Computed values

crystal & symmetry & theory & result & measured \\
\hline
AgCdGaS$_{3}$ & Cm & Boltzmann equation in r2SCAN & relative coherence contribution to the lattice thermal conductivity at room temperature (BTE, r2SCAN) 6.00 %; max-to-min anisotropy ratio of the phonon thermal conductivity at room temperature from r²SCAN BTE calculations 1.59; smallest principal value of the lattice thermal conductivity tensor at room temperature from the Boltzmann transport equation with r²SCAN 1.23 W m⁻¹ K⁻¹; mean ratio of phonon line width to phonon frequency at room temperature (DFT-BTE, r2SCAN) 3.00 %; average κ$_{L}$ (r2SCAN, 300 K) 1.53 W m⁻¹ K⁻¹ & - \\
ScInS$_{3}$ & Cmc2$_{1}$ & Boltzmann equation in r2SCAN+rVV10 & relative coherence contribution to the lattice thermal conductivity at room temperature (BTE, r2SCAN) 2.27 %; max-to-min anisotropy ratio of the phonon thermal conductivity at room temperature from r²SCAN BTE calculations 5.82; lattice thermal conductivity along the least conductive direction at room temperature (dispersion-corrected r2SCAN) 1.40 W m⁻¹ K⁻¹; mean relative phonon linewidth at room temperature (dispersion-corrected r2SCAN) 1.8 %; mean κ$_{lat}$ at room temperature obtained by solving the phonon Boltzmann equation with r2SCAN force constants 5.16 W m⁻¹ K⁻¹ & - \\
chalcopyrite AgAlS$_{2}$ & I-42d & Boltzmann equation in r2SCAN & relative coherence contribution to the lattice thermal conductivity at room temperature (BTE, r2SCAN) 14.65 %; κ$_{L}$,max/κ$_{L}$,min (r2SCAN, 300 K) 1.13; lattice thermal conductivity along the least conductive direction at room temperature (r2SCAN) 1.07 W m⁻¹ K⁻¹; mean phonon Γ/ω (r2SCAN, 300 K) 4.2 %; mean κ$_{lat}$ at room temperature obtained by solving the phonon Boltzmann equation with r2SCAN force constants 1.17 W m⁻¹ K⁻¹ & - \\
GaAlSb$_{2}$ & R3m & Boltzmann equation in r2SCAN+rVV10 & relative coherence contribution to the lattice thermal conductivity at room temperature (BTE, r2SCAN) 0.13 %; ratio of the largest to the smallest principal lattice thermal conductivity at room temperature in r2SCAN with van der Waals interactions 1.08; lattice thermal conductivity along the least conductive direction at room temperature (dispersion-corrected r2SCAN) 38.12 W m⁻¹ K⁻¹; mean relative phonon linewidth at room temperature (dispersion-corrected r2SCAN) 0.4 %; mean κ$_{lat}$ at room temperature obtained by solving the phonon Boltzmann equation with r2SCAN force constants 40.16 W m⁻¹ K⁻¹ & - \\
ZrSnTe$_{4}$ & Cmc2$_{1}$ & Boltzmann equation in r2SCAN+rVV10 & relative coherence contribution to the lattice thermal conductivity at room temperature (BTE, r2SCAN) 2.00 %; ratio of the largest to the smallest principal lattice thermal conductivity at room temperature in r2SCAN with van der Waals interactions 7.2; smallest principal value of the lattice thermal conductivity tensor at room temperature from the Boltzmann transport equation with r²SCAN 0.83 W m⁻¹ K⁻¹; mean relative phonon linewidth at room temperature (dispersion-corrected r2SCAN) 1.7 % & - \\
AlSb & - & Boltzmann equation in r2SCAN & relative coherence contribution to the lattice thermal conductivity at room temperature (BTE, r2SCAN) 0.41 %; max-to-min anisotropy ratio of the phonon thermal conductivity at room temperature from r²SCAN BTE calculations 1.00; smallest principal value of the lattice thermal conductivity tensor at room temperature from the Boltzmann transport equation with r²SCAN 61.27 W m⁻¹ K⁻¹; mean ratio of phonon line width to phonon frequency at room temperature (DFT-BTE, r2SCAN) 0.17 %; mean κ$_{lat}$ at room temperature obtained by solving the phonon Boltzmann equation with r2SCAN force constants 61.27 W m⁻¹ K⁻¹ & thermal conductivity 60 W/(m K) (298 K, undoped) \\
OsSn & P2$_{1}$3 & Boltzmann equation in r2SCAN & relative coherence contribution to the lattice thermal conductivity at room temperature (BTE, r2SCAN) 3.53 %; max-to-min anisotropy ratio of the phonon thermal conductivity at room temperature from r²SCAN BTE calculations 1.00; smallest principal value of the lattice thermal conductivity tensor at room temperature from the Boltzmann transport equation with r²SCAN 3.41 W m⁻¹ K⁻¹; mean ratio of phonon line width to phonon frequency at room temperature (DFT-BTE, r2SCAN) 1.46 %; average κ$_{L}$ (r2SCAN, 300 K) 3.41 W m⁻¹ K⁻¹ & - \\
Ba3InN & C2/m & Boltzmann equation in r2SCAN & relative coherence contribution to the lattice thermal conductivity at room temperature (BTE, r2SCAN) 8.79 %; mean phonon Γ/ω (r2SCAN, 300 K) 5.7 % & - \\
GaAlN$_{2}$ & P3m1 & Boltzmann equation in r2SCAN & relative coherence contribution to the lattice thermal conductivity at room temperature (BTE, r2SCAN) 0.03 %; max-to-min anisotropy ratio of the phonon thermal conductivity at room temperature from r²SCAN BTE calculations 1.60; smallest principal value of the lattice thermal conductivity tensor at room temperature from the Boltzmann transport equation with r²SCAN 132.81 W m⁻¹ K⁻¹; mean phonon Γ/ω (r2SCAN, 300 K) 0.3 %; mean κ$_{lat}$ at room temperature obtained by solving the phonon Boltzmann equation with r2SCAN force constants 186.23 W m⁻¹ K⁻¹ & - \\
defect chalcopyrite ZnGa$_{2}$Te$_{4}$ & - & Boltzmann equation in r2SCAN & relative coherence contribution to the lattice thermal conductivity at room temperature (BTE, r2SCAN) 0.71 %; max-to-min anisotropy ratio of the phonon thermal conductivity at room temperature from r²SCAN BTE calculations 1.16; smallest principal value of the lattice thermal conductivity tensor at room temperature from the Boltzmann transport equation with r²SCAN 5.44 W m⁻¹ K⁻¹; mean ratio of phonon line width to phonon frequency at room temperature (DFT-BTE, r2SCAN) 0.80 %; average κ$_{L}$ (r2SCAN, 300 K) 5.72 W m⁻¹ K⁻¹ & - \\
CaBi$_{2}$O$_{4}$ & C2/m & Boltzmann equation in r2SCAN+rVV10 & relative coherence contribution to the lattice thermal conductivity at room temperature (BTE, r2SCAN) 6.85 %; max-to-min anisotropy ratio of the phonon thermal conductivity at room temperature from r²SCAN BTE calculations 2.32; smallest principal value of the lattice thermal conductivity tensor at room temperature from the Boltzmann transport equation with r²SCAN 2.75 W m⁻¹ K⁻¹; mean ratio of phonon line width to phonon frequency at room temperature (DFT-BTE, r2SCAN) 3.24 %; mean κ$_{lat}$ at room temperature obtained by solving the phonon Boltzmann equation with r2SCAN force constants 4.13 W m⁻¹ K⁻¹; mean phonon thermal conductivity κ$_{ph}$ at room temperature and 20 nm grain size calculated using r2SCAN with van der Waals corrections 2.29 W m⁻¹ K⁻¹ & - \\
Ca$_{3}$ZnO$_{4}$ & R-3c & Boltzmann equation in r2SCAN & relative coherence contribution to the lattice thermal conductivity at room temperature (BTE, r2SCAN) 41.31 %; max-to-min anisotropy ratio of the phonon thermal conductivity at room temperature from r²SCAN BTE calculations 1.33; lattice thermal conductivity along the least conductive direction at room temperature (r2SCAN) 1.76 W m⁻¹ K⁻¹; mean ratio of phonon line width to phonon frequency at room temperature (DFT-BTE, r2SCAN) 6.47 %; mean κ$_{lat}$ at room temperature obtained by solving the phonon Boltzmann equation with r2SCAN force constants 1.96 W m⁻¹ K⁻¹ & - \\
SrV$_{2}$O$_{6}$ & Pnma & Boltzmann equation in r2SCAN & relative coherence contribution to the lattice thermal conductivity at room temperature (BTE, r2SCAN) 12.76 %; max-to-min anisotropy ratio of the phonon thermal conductivity at room temperature from r²SCAN BTE calculations 3.75; smallest principal value of the lattice thermal conductivity tensor at room temperature from the Boltzmann transport equation with r²SCAN 1.75 W m⁻¹ K⁻¹; mean phonon Γ/ω (r2SCAN, 300 K) 2.3 %; mean κ$_{lat}$ at room temperature obtained by solving the phonon Boltzmann equation with r2SCAN force constants 3.54 W m⁻¹ K⁻¹ & - \\
chalcopyrite ZnSnAs2 & I-42d & Boltzmann equation in r2SCAN+rVV10 & relative coherence contribution to the lattice thermal conductivity at room temperature (BTE, r2SCAN) 1.18 %; max-to-min anisotropy ratio of the phonon thermal conductivity at room temperature from r²SCAN BTE calculations 1.05; smallest principal value of the lattice thermal conductivity tensor at room temperature from the Boltzmann transport equation with r²SCAN 17.77 W m⁻¹ K⁻¹; mean ratio of phonon line width to phonon frequency at room temperature (DFT-BTE, r2SCAN) 1.13 %; average lattice thermal conductivity at room temperature (r2SCAN+rVV10) 18.1 W m⁻¹ K⁻¹ & thermal conductivity 15 W/(m K) (chalcopyrite, 300 K) \\
Ca3Zr2O7 & Cmc21 & Boltzmann equation in r2SCAN & relative coherence contribution to the lattice thermal conductivity at room temperature (BTE, r2SCAN) 21.18 %; max-to-min anisotropy ratio of the phonon thermal conductivity at room temperature from r²SCAN BTE calculations 1.18; smallest principal value of the lattice thermal conductivity tensor at room temperature from the Boltzmann transport equation with r²SCAN 3.25 W m⁻¹ K⁻¹; mean ratio of phonon line width to phonon frequency at room temperature (DFT-BTE, r2SCAN) 2.51 %; average κ$_{L}$ (r2SCAN, 300 K) 3.57 W m⁻¹ K⁻¹ & - \\
InP & - & Boltzmann equation in r2SCAN & relative coherence contribution to the lattice thermal conductivity at room temperature (BTE, r2SCAN) 0.41 %; max-to-min anisotropy ratio of the phonon thermal conductivity at room temperature from r²SCAN BTE calculations 1.00; smallest principal value of the lattice thermal conductivity tensor at room temperature from the Boltzmann transport equation with r²SCAN 74.32 W m⁻¹ K⁻¹; mean ratio of phonon line width to phonon frequency at room temperature (DFT-BTE, r2SCAN) 0.28 %; mean κ$_{lat}$ at room temperature obtained by solving the phonon Boltzmann equation with r2SCAN force constants 74.32 W m⁻¹ K⁻¹ & thermal conductivity 0.68 W/(cm K) (300 K, n-type) \\
In$_{6}$TeO$_{12}$ & R-3 & Boltzmann equation in r2SCAN & relative coherence contribution to the lattice thermal conductivity at room temperature (BTE, r2SCAN) 9.82 %; max-to-min anisotropy ratio of the phonon thermal conductivity at room temperature from r²SCAN BTE calculations 1.34; smallest principal value of the lattice thermal conductivity tensor at room temperature from the Boltzmann transport equation with r²SCAN 4.56 W m⁻¹ K⁻¹; mean ratio of phonon line width to phonon frequency at room temperature (DFT-BTE, r2SCAN) 2.44 %; mean κ$_{lat}$ at room temperature obtained by solving the phonon Boltzmann equation with r2SCAN force constants 5.07 W m⁻¹ K⁻¹ & - \\
wolframite InTaO$_{4}$ & - & Boltzmann equation in r2SCAN & relative coherence contribution to the lattice thermal conductivity at room temperature (BTE, r2SCAN) 3.00 %; max-to-min anisotropy ratio of the phonon thermal conductivity at room temperature from r²SCAN BTE calculations 1.68; smallest principal value of the lattice thermal conductivity tensor at room temperature from the Boltzmann transport equation with r²SCAN 9.54 W m⁻¹ K⁻¹; mean ratio of phonon line width to phonon frequency at room temperature (DFT-BTE, r2SCAN) 1.40 %; mean κ$_{lat}$ at room temperature obtained by solving the phonon Boltzmann equation with r2SCAN force constants 12.75 W m⁻¹ K⁻¹; direction-averaged κ$_{L}$ (r2SCAN, 300 K, 20 nm grains) 4.8 W m⁻¹ K⁻¹ & - \\
Cu$_{2}$InAlS$_{4}$ & I-4 & Boltzmann equation in r2SCAN+rVV10 & relative coherence contribution to the lattice thermal conductivity at room temperature (BTE, r2SCAN) 1.75 %; max-to-min anisotropy ratio of the phonon thermal conductivity at room temperature from r²SCAN BTE calculations 1.14; smallest principal value of the lattice thermal conductivity tensor at room temperature from the Boltzmann transport equation with r²SCAN 6.50 W m⁻¹ K⁻¹; mean relative phonon linewidth at room temperature (dispersion-corrected r2SCAN) 3.4 %; mean κ$_{lat}$ at room temperature obtained by solving the phonon Boltzmann equation with r2SCAN force constants 7.12 W m⁻¹ K⁻¹ & - \\
RhSbAs & P2$_{1}$/c & Boltzmann equation in r2SCAN & relative coherence contribution to the lattice thermal conductivity at room temperature (BTE, r2SCAN) 0.44 %; max-to-min anisotropy ratio of the phonon thermal conductivity at room temperature from r²SCAN BTE calculations 1.18; smallest principal value of the lattice thermal conductivity tensor at room temperature from the Boltzmann transport equation with r²SCAN 18.42 W m⁻¹ K⁻¹; mean ratio of phonon line width to phonon frequency at room temperature (DFT-BTE, r2SCAN) 0.27 %; average κ$_{L}$ (r2SCAN, 300 K) 20.6 W m⁻¹ K⁻¹ & - \\
Zn3BeS4 & R3m & Boltzmann equation in r2SCAN & relative coherence contribution to the lattice thermal conductivity at room temperature (BTE, r2SCAN) 1.81 %; max-to-min anisotropy ratio of the phonon thermal conductivity at room temperature from r²SCAN BTE calculations 1.14; smallest principal value of the lattice thermal conductivity tensor at room temperature from the Boltzmann transport equation with r²SCAN 16.86 W m⁻¹ K⁻¹; mean ratio of phonon line width to phonon frequency at room temperature (DFT-BTE, r2SCAN) 1.16 %; average κ$_{L}$ (r2SCAN, 300 K) 18.5 W m⁻¹ K⁻¹ & - \\
Mg$_{4}$Te$_{3}$Se & P-4m2 & Boltzmann equation in r2SCAN+rVV10 & relative coherence contribution to the lattice thermal conductivity at room temperature (BTE, r2SCAN) 1.00 %; max-to-min anisotropy ratio of the phonon thermal conductivity at room temperature from r²SCAN BTE calculations 1.24; smallest principal value of the lattice thermal conductivity tensor at room temperature from the Boltzmann transport equation with r²SCAN 8.70 W m⁻¹ K⁻¹; mean ratio of phonon line width to phonon frequency at room temperature (DFT-BTE, r2SCAN) 0.80 %; mean κ$_{lat}$ at room temperature obtained by solving the phonon Boltzmann equation with r2SCAN force constants 10.09 W m⁻¹ K⁻¹ & - \\
Sc6MoO12 & R-3 & Boltzmann equation in r2SCAN & relative coherence contribution to the lattice thermal conductivity at room temperature (BTE, r2SCAN) 19.16 %; max-to-min anisotropy ratio of the phonon thermal conductivity at room temperature from r²SCAN BTE calculations 1.34; smallest principal value of the lattice thermal conductivity tensor at room temperature from the Boltzmann transport equation with r²SCAN 4.32 W m⁻¹ K⁻¹; mean ratio of phonon line width to phonon frequency at room temperature (DFT-BTE, r2SCAN) 3.35 %; average κ$_{L}$ (r2SCAN, 300 K) 4.8 W m⁻¹ K⁻¹ & - \\
ZrTe$_{4}$ & P4/mcc & Boltzmann equation in r2SCAN+rVV10 & relative coherence contribution to the lattice thermal conductivity at room temperature (BTE, r2SCAN) 2.00 %; mean ratio of phonon line width to phonon frequency at room temperature (DFT-BTE, r2SCAN) 1.30 % & - \\
AlGeTe$_{3}$ & P-31m & Boltzmann equation in r2SCAN+rVV10 & relative coherence contribution to the lattice thermal conductivity at room temperature (BTE, r2SCAN) 3.85 %; max-to-min anisotropy ratio of the phonon thermal conductivity at room temperature from r²SCAN BTE calculations 4.81; lattice thermal conductivity along the least conductive direction at room temperature (dispersion-corrected r2SCAN) 1.06 W m⁻¹ K⁻¹; mean relative phonon linewidth at room temperature (dispersion-corrected r2SCAN) 2.4 %; mean κ$_{lat}$ at room temperature obtained by solving the phonon Boltzmann equation with r2SCAN force constants 3.75 W m⁻¹ K⁻¹ & - \\
NaInS$_{2}$ & R-3m & Boltzmann equation in r2SCAN+rVV10 & relative coherence contribution to the lattice thermal conductivity at room temperature (BTE, r2SCAN) 5.09 %; max-to-min anisotropy ratio of the phonon thermal conductivity at room temperature from r²SCAN BTE calculations 1.77; smallest principal value of the lattice thermal conductivity tensor at room temperature from the Boltzmann transport equation with r²SCAN 2.14 W m⁻¹ K⁻¹; mean ratio of phonon line width to phonon frequency at room temperature (DFT-BTE, r2SCAN) 3.17 %; mean κ$_{lat}$ at room temperature obtained by solving the phonon Boltzmann equation with r2SCAN force constants 3.24 W m⁻¹ K⁻¹ & - \\
Y2TeO6 & P212121 & Boltzmann equation in r2SCAN & relative coherence contribution to the lattice thermal conductivity at room temperature (BTE, r2SCAN) 8.20 %; max-to-min anisotropy ratio of the phonon thermal conductivity at room temperature from r²SCAN BTE calculations 1.11; smallest principal value of the lattice thermal conductivity tensor at room temperature from the Boltzmann transport equation with r²SCAN 4.16 W m⁻¹ K⁻¹; mean phonon Γ/ω (r2SCAN, 300 K) 1.6 %; average κ$_{L}$ (r2SCAN, 300 K) 4.34 W m⁻¹ K⁻¹ & - \\
zinc-blende BeSe & F-43m & Boltzmann equation in r2SCAN & relative coherence contribution to the lattice thermal conductivity at room temperature (BTE, r2SCAN) 0.34 %; max-to-min anisotropy ratio of the phonon thermal conductivity at room temperature from r²SCAN BTE calculations 1.00; smallest principal value of the lattice thermal conductivity tensor at room temperature from the Boltzmann transport equation with r²SCAN 100.24 W m⁻¹ K⁻¹; mean ratio of phonon line width to phonon frequency at room temperature (DFT-BTE, r2SCAN) 0.20 %; average κ$_{L}$ (r2SCAN, 300 K) 100.0 W m⁻¹ K⁻¹ & - \\
SrGeSe$_{2}$ & Pmc2$_{1}$ & Boltzmann equation in r2SCAN+rVV10 & relative coherence contribution to the lattice thermal conductivity at room temperature (BTE, r2SCAN) 5.84 %; max-to-min anisotropy ratio of the phonon thermal conductivity at room temperature from r²SCAN BTE calculations 1.92; smallest principal value of the lattice thermal conductivity tensor at room temperature from the Boltzmann transport equation with r²SCAN 1.57 W m⁻¹ K⁻¹; mean ratio of phonon line width to phonon frequency at room temperature (DFT-BTE, r2SCAN) 1.98 %; mean κ$_{lat}$ at room temperature obtained by solving the phonon Boltzmann equation with r2SCAN force constants 2.29 W m⁻¹ K⁻¹ & - \\
LaPN2 & C2/c & Boltzmann equation in r2SCAN & relative coherence contribution to the lattice thermal conductivity at room temperature (BTE, r2SCAN) 3.59 %; max-to-min anisotropy ratio of the phonon thermal conductivity at room temperature from r²SCAN BTE calculations 1.47; smallest principal value of the lattice thermal conductivity tensor at room temperature from the Boltzmann transport equation with r²SCAN 4.21 W m⁻¹ K⁻¹; mean ratio of phonon line width to phonon frequency at room temperature (DFT-BTE, r2SCAN) 2.39 %; average κ$_{L}$ (r2SCAN, 300 K) 4.88 W m⁻¹ K⁻¹ & - \\
Lu$_{2}$CdSe$_{4}$ & Fd-3m & Boltzmann equation in r2SCAN+rVV10 & relative coherence contribution to the lattice thermal conductivity at room temperature (BTE, r2SCAN) 4.74 %; max-to-min anisotropy ratio of the phonon thermal conductivity at room temperature from r²SCAN BTE calculations 1.00; smallest principal value of the lattice thermal conductivity tensor at room temperature from the Boltzmann transport equation with r²SCAN 3.86 W m⁻¹ K⁻¹; mean ratio of phonon line width to phonon frequency at room temperature (DFT-BTE, r2SCAN) 1.67 %; mean κ$_{lat}$ at room temperature obtained by solving the phonon Boltzmann equation with r2SCAN force constants 3.86 W m⁻¹ K⁻¹ & - \\
TiO$_{2}$ & P2$_{1}$/m & Boltzmann equation in r2SCAN & relative coherence contribution to the lattice thermal conductivity at room temperature (BTE, r2SCAN) 4.97 %; max-to-min anisotropy ratio of the phonon thermal conductivity at room temperature from r²SCAN BTE calculations 1.13; smallest principal value of the lattice thermal conductivity tensor at room temperature from the Boltzmann transport equation with r²SCAN 9.04 W m⁻¹ K⁻¹; mean ratio of phonon line width to phonon frequency at room temperature (DFT-BTE, r2SCAN) 2.78 %; average κ$_{L}$ (r2SCAN, 300 K) 9.64 W m⁻¹ K⁻¹ & TiO2 (rutile, P42/mnm): thermal conductivity 8.3 W/(m K) (298 K, average over crystal directions) \\